Simulation summary

| Compound | Space group | Case | Theory | Remark | Result |
|---|---|---|---|---|---|
| Ti5Si3 | P6_3/mcm | Hf diffusion via vacancies, replacing titanium, with a titanium-site vacancy as its partner | DFT (r2SCAN) | a structure wasn't relaxed in its final electronic state | Hf magnetic moment in the lowest-energy configuration 0 μB; defect relaxation volume in the ground state -1.5 Å^3; d_min(Hf-Si) in the lowest-energy configuration 2.62 Å; d_min(Hf-Ti) in the lowest-energy configuration 3.15 Å |
| V2AlC | P6_3/mmc | Hf-for-vanadium substitution (Hf_{V}) | DFT (r2SCAN) | - | local magnetic moment on Hf 0 μB; Ω_rel 9.1 Å^3; closest Hf-C contact 2.17 Å; closest Hf-Al contact 2.75 Å |